DFT results

[HISS+SOC] (001) tetragonal lanthanum orthovanadate surface [I4_1/a], 11.9 Å thick layer: valence band maximum below the vacuum level = 8.48 eV
[HSE06 hybrid DFT] (100) monoclinic CsLiPbSe2 surface [C2/m], 7.6 Å thick layer: valence band maximum below the vacuum level = 4.63 eV
[r2SCAN+rVV10] LaNiBi [F-43m], (110) surface, 4.7 Å film: valence band maximum below the vacuum level = 3.31 eV
[r2SCAN meta-GGA] (010) monoclinic Cs2CaCd2S4 surface [C2/m], 6.3 Å thick layer (remark: doubtful: the cell's symmetry or starting geometry may have kept it from a lower structure): valence band maximum below the vacuum level = 3.75 eV
[HISS] Cd3Zn2S3Se2 [Imm2], (100) surface, 6.0 Å film: valence band maximum below the vacuum level = 6.36 eV
[HSE06+D3(BJ)] trigonal ScTeI [P3m1], 2D sheet, 4L (remark: doubtful: the run may have ended in a false, metastable or unconverged electronic or spin state): valence band maximum below the vacuum level = 3.38 eV
[DFT (PBEsol)] Cs4CrTe4 [I-42m], (110) surface, 15.9 Å film: valence band maximum below the vacuum level = 3.42 eV
[DFT-LDA] (11-20) rhombohedral Ga2Al2NP3 surface [R3m], 3.7 Å thick layer: valence band maximum below the vacuum level = 5.95 eV
[r2SCAN meta-GGA] (110) tetragonal zinc monoxide surface [I4cm], 4.5 Å thick layer: valence band maximum below the vacuum level = 5.87 eV; vs observed: ZnO (P63mc): ionisation energy 7.7 eV (hole-blocking layer, quoted as HOMO level)
[v2-sregTM] (11-20) trigonal Ga3N2P surface [P3m1], 10.2 Å thick layer: valence band maximum below the vacuum level = 4.77 eV
[r2SCAN meta-GGA] Sn2HfF8, Pb_Sn in a sheet, 1 in every 8 substituted (remark: doubtful): valence band maximum below the vacuum level = 6.56 eV
[TASK] NaLiSeO4 [I-4], (100) surface, 5.3 Å film: valence band maximum below the vacuum level = 6.89 eV
[HISS] (11-20) trigonal Sr2Ag2PBi surface [P3m1], 4.6 Å thick layer: valence band maximum below the vacuum level = 3.70 eV
[TM] MgHgSe2 [Pna21], (100) surface, 3.7 Å film: valence band maximum below the vacuum level = 5.70 eV
[HSE06 hybrid DFT] Y2Ge3N4O3, thin (100)-oriented layer, ≈8-Å-thick layer with the outermost N substituted by P, indices in the ordered crystal's lattice basis: valence band maximum below the vacuum level = 5.77 eV
[TASK] (10-10) rhombohedral GaBiTe2 surface [R-3m], 7.6 Å thick layer: valence band maximum below the vacuum level = 4.63 eV